| formula | system | theory | remark | log10 of the uptake rate on Mo(110) over that on SiO2 (350 °C) |
|---|---|---|---|---|
| clean (110) surface of molybdenum in comparison with amorphous SiO2 bearing 4.1 OH per square nanometer | initial uptake of bis(cyclopentadienyl)dihydridomolybdenum after the inhibitor aniline (100 Pa; a layer with a one-molecule gap in each cell wherever it stays), precursor at 10 Pa | transition-state theory on rev-vdW-DF2//r2SCAN+rVV10 (no better than guessing on published processes) | this method missed its lab check on sticking probabilities; first steps on ideal surfaces, not a film's selectivity; one patch of a glass that a learned potential made; the slab has a lower form; this approach missed its lab check on selectivity; uptake on Mo(110) may be too high; uptake on SiO2 may be too high | 6.5 |